Calculated properties

Crystal; Symmetry; Case; Method; Remark; Result
hafnium(III) nitride; Fm-3m; pure shear stress on the (110) plane in the [1-10] direction; RPBE; past the first instability in r2SCAN; "true shear stress at a shear strain of 10.5% 20.0 GPa; true shear stress at a shear strain of 12.2% 21.5 GPa; true shear stress at a shear strain of 14% 22.0 GPa; true shear stress at a shear strain of 15.6% 22.2 GPa; true shear stress at a shear strain of 17.5% 21.9 GPa; true shear stress at a shear strain of 21% 20.8 GPa"
the intermediate in the aqueous cleavage of the Ge-O bond of Ge(GeH3)2(OH)-OGeH3 (a cluster model of germanium's native oxide) by OH⁻; -; "3 further explicit waters, etchant at 1 mol/L, associative path; at this point: adduct"; B3LYP-D4/C-PCM; -; length of the Ge–O bond to the leaving group 2.034 Å
a-InGaZnO4 slab with a surface OH concentration of 6.9 per nm²; -; reaction O-H* + Zr(NEtMe)4 → O-Zr(NEtMe)3* + HNEtMe (first ligand exchange), computational cell spanning 1.16 nm^2; r2SCAN+rVV10; "one patch of a glass that a learned potential made; the path is probably at a poor site"; ZPE contribution to ΔE_rxn (separated products relative to separated reactants) 0.03 eV
a-InGaO (In:Ga = 1:1); -; "H atom (neighbours In at 1.73 Å (which has 4 O); nearest O at 2.60 and 2.72 Å) at an O vacancy holding two H (charge 0; as two H on metals; the missing O was bonded to 2 In and 1 Ga; nearest metals Ga at 1.7 Å, In at 2.2 Å, In at 2.2 Å, In at 3.6 Å and Ga at 3.7 Å)"; LAK on r2SCAN geometries; "such values missed their lab check, which had only other elements; a learned potential made the glass"; "²H quadrupolar coupling constant (C_Q) 0.062 MHz; quadrupolar asymmetry parameter ηQ 0.15"
bare (010) β-Ga2O3; -; C atom (bonded to O and 2 C) of intact adsorbed acetylacetone (enol), adsorbate coverage of 0.73 per nm²; r2SCAN ΔSCF on r2SCAN+rVV10 geometries; "its lab check passed, but had no case like this; the surface is metastable, as it has a lower form; at best metastable, as a reacted form is lower; a bond of the surface opens; less sure, as electrons probably drifted into a level that the hole pulls down"; C 1s core ionization energy (relative to the vacuum level of the surface with no adsorbate, calibrated using one experimental peak) 292.84 eV
α-cristobalite SiO2(101) with 4.9 single silanols per nm²; -; "band of the Si-O stretch of O bonded to Hf and Si (mixed with the Hf-O stretch of O bonded to Hf and Si; one mode per cell) at the reacting site after the step O-HfCl3* + H2S → O-HfCl2(SH)* + HCl (earlier: HfCl4 binds at O-H and loses Cl as HCl), 1.6 nm² cell"; r2SCAN+rVV10; the product may have lower forms; "mean length of the bonds involved in the stretch 1.617 Å; axial component of the bond's Cartesian interatomic force constant 24.0 eV/Å²; weight of the assigned motion in the band 52 %"
rutile SnO2; P42/mnm; Ga on Sn's site next to Ta on Sn's site, charge +1, spin 1/2, about Cs symmetry, nucleus: Sn with 6 O at 2.05 to 2.09 Å, 4.86 Å from the atom with the most spin, mean of 2 alike; r2SCAN on HSE06 geometries; the isotropic part lacks core polarization; "¹¹⁹Sn isotropic hyperfine parameter 20.8 MHz; axial component b of the tin-119 hyperfine tensor (A∥ = A_iso + 2b) -0.36 MHz"
reaction Ni(acac)2(g) + CH3OH(g) → Ni(s) + 2 Hacac(g) + HCHO(g); -; Hacac: acetylacetone (enol), acac: acetylacetonate; CCSD(T) with measured sublimation enthalpies; -; ΔH_rxn(298 K) 0.83 eV
PtBr2(CO)⁻ formation through loss of neutral CO in DEA to gaseous PtBr2(CO)2; -; -; CCSD(T)//ωB97X-D3(BJ); not checked against measurements; thermodynamic energy threshold E_thr at 0 K -1.53 eV
reaction AlH(CH3)2* → Al(CH3)2* + H* on Al-terminated θ-CuAl2(001) precovered with 2.2 dmap per nm²; -; 1.83 nm² cell, dmap: 1-dimethylamino-2-propoxide; optB88-vdW//rev-vdW-DF2; "this method puts whole depositions too far uphill; the layer rearranges into a higher form than its reference, and a lower one may exist; the surface itself rearranges"; reaction energy for separately adsorbed reactants and products 0.10 eV
oxygen vacancy close to the Si(001)–SiO2 interface in structural model 3; -; 0.9 Å into the Si from interface 1, total charge 0, reaction: Si-Si + H2 → Si-H + H-Si; DFT-HSE06; "one path at one site in one model; not checked against measurements"; "initial-state energy, EIS, with the lone neutral site and H2 in the gas phase as the energy zero 0.18 eV; saddle-point energy relative to the neutral site and H2 at infinite separation 1.65 eV; EFS − E(site⁰) − E(H2, gas) -0.42 eV"
gaseous GeHBr; -; name: bromogermylene; binary-encounter-Bethe (BEB) theory on G0W0 levels//ωB97X-D3(BJ); this method missed its lab check; maximum total ionisation cross section by electron impact 8.94 Å²